Within r2SCAN, the F_O-B_Be associate in wurtzite beryllia in P6_3mc (charge 0, atom: B with 3 O at 1.45 to 1.62 Å and 2 Be at 1.88 to 1.97 Å, part of the defect) is found to have a ground-state q_Bader(B) of 0.86 e. Interstitial B in NbC in Fm-3m (most stable site, B next to 3 C and 1 Nb) was studied in r2SCAN, where its QTAIM atomic charge q(B) equals 1.06 e and its Bader atomic volume of boron equals 3.7 Å3. Within r2SCAN, B migration by the interstitial mechanism in TaN in P-62m (at rest B takes a site of N and pushes that atom out, at the highest saddle for diffusion along [001], B next to 1 N, host N displaced off the lattice sites) is found to have a QTAIM atomic charge q(B) of 0.32 e and a Bader atomic volume of boron of 8.0 Å3. The H_i-B_N associate in hexagonal boron nitride (-1 charge state, lattice parameters fixed at experimental values) was studied in r2SCAN, where its Bader atomic charge at a single B site (distance to defect centre: 0.6 Å) equals 1.08 e, its Bader atomic charge at a single B site (distance to defect centre: 1.4 Å) equals 1.22 e, its 2-atom average of the B net atomic charge (Bader) at 1.9 Å from the defect center equals 0.97 e, its 2-atom average of the N net atomic charge (Bader) at 2.4 Å from the defect center equals -2.22 e, its Bader atomic charge at a single B site (distance to defect centre: 2.6 Å) equals 2.22 e and its 3-atom average of the N net atomic charge (Bader) at 2.8 Å from the defect center equals -2.23 e. an excess boron atom in a-Ta36Si14N50 (in one cell, at the highest saddle of the easiest endless path, with nearby atoms N 1.87, Si 1.96, Ta 2.07, Ta 2.11, Ta 2.19 Å away) was studied in r2SCAN (remark: a learned potential made the glass), where its Bader charge QB of boron equals -1.09 e, its estimated partial volume per B atom equals 9.5 Å3 and its max. host atom displacement (Ta moves most) equals 0.57 Å. Diffusion of interstitial B in vanadium in Im-3m (highest saddle point along the three-dimensional migration path, B with 8 V in its first coordination shell) was studied in r2SCAN (remark: run without spin, though r2SCAN would give the crystal moments), where its QTAIM atomic charge q(B) equals -1.58 e and its Bader atomic volume of boron equals 11.5 Å3. Within r2SCAN, an extra B atom in amorphous Ta4N (relaxed from the largest voids, mean over sites) (remark: a learned potential made the glass) is found to have a Bader charge of B at the transition state of the easiest hop of -1.33 e, a QTAIM atomic volume of B at the saddle point of the hop with the smallest migration barrier of 12.2 Å3, a magnetic moment of B at the saddle point of the lowest-barrier hop of 0 μ_B and a closest-atom distance from B at the transition state of the lowest-barrier diffusion hop of 2.17 Å.